Simulation summary

a free-standing (110) film of 6 cation layers cut from tetragonal (P42/nmc) HfO2 (indexed on a 3.6 × 3.6 × 5.2 Å cell, with 1 × (O added as a peroxide) on each face per 26 Å² cell) was studied in r2SCAN+rVV10 (remark: not checked against measurements; it may have no barrier to the lower form; only metastable), where its interlayer spacing between cation layers 1 and 2 (numbered from the surface, averaged over both faces) equals 2.561 Å, its interlayer spacing between cation layers 2 and 3 (numbered from the surface, averaged over both faces) equals 2.558 Å and its interlayer spacing between cation layers 3 and 4 (numbered from the surface, averaged over both faces) equals 2.525 Å.

a free-standing (001) film of 6 cation layers cut from polar orthorhombic (Pca21) ZrO2 (polar axis c, with 2 H2O taken up on each face per 27 Å² cell, faces named by its polarization as cut) was studied in r2SCAN+rVV10 (remark: not checked against measurements; the film left that phase as it relaxed, and what it became depends on the search), where its interplanar spacing of cation planes 1 and 2, indexed from the surface the polarization points toward equals 2.767 Å, its interplanar spacing of cation planes 2 and 3, indexed from the surface the polarization points toward equals 2.365 Å, its interplanar spacing of cation planes 3 and 4, indexed from the surface the polarization points toward equals 2.809 Å, its interplanar spacing of cation planes 4 and 5, indexed from the surface the polarization points toward equals 2.360 Å and its interplanar spacing of cation planes 5 and 6, indexed from the surface the polarization points toward equals 2.778 Å.

a free-standing (111) film of 2 cation layers cut from polar orthorhombic (Pca21) Hf0.5Zr0.5O2 (polar axis c, Hf and Zr in alternate planes, with 4 H2O taken up on each face and 1 × (H⁺ taken off on the positive face and H⁺ added on the negative face) per 45 Å² cell) was studied in r2SCAN+rVV10 (remark: not checked against measurements), where its interplanar spacing of cation planes 1 and 2, indexed from the surface the polarization points toward equals 2.944 Å.